Calculated properties

Crystal	Symmetry	Case	Theory	Result
Ru3Mo3N4	P4mm, tetragonal	-	MS0	electronic density of states near the Fermi level (within about 0.2 eV) 0.540 states/eV per atom; spin polarisation near the Fermi level -31.51 %; largest local spin magnetic moment μ_spin 0.687 μ_B
W4Al3	I4/mmm, tetragonal	-	HSE12s	electronic density of states near the Fermi level (within about 0.2 eV) 0.370 states/eV per atom
MnIrCoGe	F-43m, cubic	under 9 GPa pressure	r2SCAN-L	electronic density of states near the Fermi level (within about 0.2 eV) 0.253 states/eV per atom; average vF 6.088 10⁵ m/s; spin polarisation near the Fermi level 97.60 %; largest local spin magnetic moment μ_spin 3.372 μ_B
CaCuAl	P-62m, hexagonal	-	GGA-PBEsol	electronic density of states near the Fermi level (within about 0.2 eV) 0.540 states/eV per atom; GH 34.92 GPa; E_VRH 88.21 GPa; C11 101.2 GPa; C12 37.16 GPa; C13 45.60 GPa
IrIn2	Fm-3m, cubic	-	optB88-vdW	electronic density of states near the Fermi level (within about 0.2 eV) 0.507 states/eV per atom; average vF 8.078 10⁵ m/s; GH 26.91 GPa; E_VRH 74.36 GPa; C11 140.3 GPa; C12 86.82 GPa
WNi4Al3	I4/mmm, tetragonal	-	r2SCAN meta-GGA	electronic density of states near the Fermi level (within about 0.2 eV) 0.499 states/eV per atom
Hf3MnO	Pm-3m	-	PBEsol+SOC	electronic density of states near the Fermi level (within about 0.2 eV) 0.674 states/eV per atom; largest local spin magnetic moment μ_spin 3.055 μ_B; largest orbital moment magnitude on any atom 0.016 μ_B
Hf2RuAu	Fm-3m	on the lattice of Hf2RuCu	TM	electronic density of states near the Fermi level (within about 0.2 eV) 0.715 states/eV per atom; average vF 5.204 10⁵ m/s